First-principles data

crystal & space group & functional & Co(II) ⁴T1(F) d–d band energy [eV] & ⁴T1(P) crystal-field transition energy of divalent cobalt [eV] \\
\hline
Ag$_{2}$HgGeSe$_{3}$S & Pmn2$_{1}$ & NEVPT2 & 0.755 & 2.32 \\
AgZnInTe$_{3}$ & Cm & NEVPT2 & 0.698 & 2.26 \\
AgHg$_{2}$BS$_{4}$ & Pmn2$_{1}$ & NEVPT2 & 0.81 & 2.35 \\
Mg$_{3}$TeSe$_{2}$ & Cmc2$_{1}$ & NEVPT2 & 0.693 & 2.28 \\
HgCd2SeS2 & Cmc21 & NEVPT2 & 0.709 & 2.28 \\
Mg$_{2}$Cd$_{2}$TeSe$_{3}$ & C2 & NEVPT2 & 0.673 & 2.27 \\